DFT results

LDA gives LaSc5Zn4 (1 0 1) (P4/mmm) (9.8 Å film) (remark: doubtful: it includes the strain energy of another functional's geometry) a specific surface energy of 1.53 J/m^2.
r2SCAN+rVV10 gives LiMnF4 (1 1 0) (P21/c) (8.5 Å film) (remark: doubtful: it includes the strain energy of another functional's geometry) a specific surface energy of 0.89 J/m^2.
r2SCAN+rVV10 gives the (110) surface of IrRhCoAl3 (P4mm) (8.3 Å film) a specific surface energy of 2.46 J/m^2.
r2SCAN gives the (110) surface of Nb3MoRu2 (P4/mmm) (9.0 Å film) a specific surface energy of 2.43 J/m^2.
mBEEF predicts that SrNiSi2 (11-20) (R3m) (3.9 Å film) (remark: doubtful: it includes the strain energy of another functional's geometry) has a specific surface energy of 0.94 J/m^2.
r2SCAN predicts that V6Mo2Mn (0 0 1) (C2/m) (6.3 Å film) has a specific surface energy of 3.25 J/m^2.
LDA+SOC predicts that CaGa3Al (1 0 0) (I4mm) (8.6 Å film) (remark: doubtful: it includes the strain energy of another functional's geometry) has a specific surface energy of 0.89 J/m^2.
PBEsol predicts that AuCuZn2 (1 0 0) (Pmmn) (8.8 Å film) has a specific surface energy of 1.10 J/m^2.